| crystal | symmetry | system | theory | remark | result |
|---|---|---|---|---|---|
| non-crystalline Si<sub>3</sub>N<sub>4</sub> with 4.3 surface NH<sub>2</sub> and 4.3 surface NH per square nanometer | - | reaction N-H* + MoO2Cl2 → N-MoO2Cl* + HCl at a full inhibitor layer of benzoic acid (bound by PhCOOH + NH2* → C7H5O2* + NH3; 4.3 per nm²), less one molecule per cell,, 1.16 nm² of surface per supercell | optB88-vdW//r2SCAN+rVV10 | not checked against measurements; an unconfirmed saddle; its edge-sharing tetrahedra may be unusually reactive; one patch of a glass that a learned potential made; the slab has a lower form | transition-state energy (relative to the separated reactants) 0.46 eV; activation barrier (from the adsorbed state) 1.23 eV |
| C49 hafnium digermanide | - | with b the longest axis and c the shortest | r2SCAN + Boltzmann transport with electron-phonon scattering | this method missed its lab check on Hall coefficients for a constant mean free path; so anisotropic that a polycrystal's value can lie far from the mean | ordinary weak-field Hall coefficient at 295 K (negative if electron-like) (field along a) -25.9 ×10⁻¹⁰ m³/C; ordinary weak-field Hall coefficient at 295 K (negative if electron-like) (field along b) -4.93 ×10⁻¹⁰ m³/C; ordinary weak-field Hall coefficient at 295 K (negative if electron-like) (field along c) -29.5 ×10⁻¹⁰ m³/C; ordinary weak-field Hall coefficient at 295 K (negative if electron-like) (averaged over directions) -20.1 ×10⁻¹⁰ m³/C; phonon-limited Hall mobility at 295 K (from the means over directions) 79 cm²/(V s) |
| the reaction Ni(iPr-amd)2* → Ni(iPr-amd)* + iPr-amd* on Si-terminated NiSi2(111) | - | iPr-amd: N,N'-diisopropylacetamidinate | r2SCAN+rVV10//rev-vdW-DF2 | this method puts whole depositions too far uphill | reaction energy (each species adsorbed separately) -2.03 eV |
| Hf(OMe)4 adsorbed on α-cristobalite SiO2(101) with 2.4 OSiMe3 and 2.4 OH per nm² | - | 0.61 intact molecules per nm² | RPBE-D3//r2SCAN+rVV10 | not checked against measurements; one of several forms of this termination; counts from the monomer, though the vapour can be largely dimers | adsorption energy (negative if bound) -0.87 eV |
| 4H-SiC | P63mc | Mg on Si's site next to interstitial O, 4H polytype, charge 0, Cs symmetry | r2SCAN | - | bond length O-C (at the defect) 1.317 Å; net spin moment 0 μB |
| gaseous SbH2(SiMe3) | - | name: dihydrido(trimethylsilyl)antimony | PBE0-D3(BJ)//ωB97X-D3(BJ) | not checked against measurements; the ion is at best metastable | adiabatic electron affinity -0.42 eV; anion vertical detachment energy 0.94 eV |
| diamond cubic silicon | - | C–In complex (C<sub>i</sub>–In<sub>Si</sub>), charge 0, spin 1/2, about Cs symmetry, nucleus: Si with 4 Si at 2.33 to 2.36 Å, 3.41 Å from the atom with the most spin, mean of 2 alike | DD-PBE0 on HSE06 geometries | sensitive to the k-mesh | net spin on the atom (in its Voronoi cell) 0.040 electrons |
| an O vacancy with added 2 H near the interface of amorphous HfO2 on amorphous InGaZn4O7 | - | 0.9 Å into the amorphous InGaZn4O7 from interface 2 | HSE06 | one site in one model; includes a wider rearrangement of the stack; not checked against measurements | binding energy (positive if bound) relative to 2 free H atoms (Fermi level at the CBM of amorphous InGaZn4O7) 6.20 eV |
| La3Pt3Bi4 | I-43d | r2SCAN structure | PBEsol | without dispersion, so weakly bound layers or chains may lie too far apart | mean Fermi velocity 1.98 ×10⁵ m/s |
| gaseous SbHCl2 | - | name: dichlorohydridoantimony | ωB97X-D3(BJ) | - | harmonic wavenumber (mode 1 of 6 in ascending order) 129 cm-1; harmonic wavenumber (mode 2 of 6 in ascending order) 377 cm-1; harmonic wavenumber (mode 3 of 6 in ascending order) 392 cm-1; harmonic wavenumber (mode 4 of 6 in ascending order) 656 cm-1; harmonic wavenumber (mode 5 of 6 in ascending order) 663 cm-1; harmonic wavenumber (mode 6 of 6 in ascending order) 2005 cm-1 |
| FeSi-type cobalt monosilicide | - | vacant Si site | RPBE | not checked against measurements | lowest principal value of the elastic dipole (positive if it expands the crystal) -3.1 eV; middle principal value of the elastic dipole (positive if it expands the crystal) -3.1 eV; highest principal value of the elastic dipole (positive if it expands the crystal) -1.9 eV |
| bare NiAl(110) | - | surface Al atom (bonded to 6 Ni and 2 Al, and to O of the adsorbate; 0.2 Å above the adsorbate-free surface's top heavy atom) beside intact adsorbed iPrOH, coverage 1.08 per nm² | PBEsol ΔSCF on r2SCAN+rVV10 geometries | its lab check passed, but had no case like this | core-level Al 2p3/2 binding-energy shift (relative to the substrate's own line) 0.41 eV |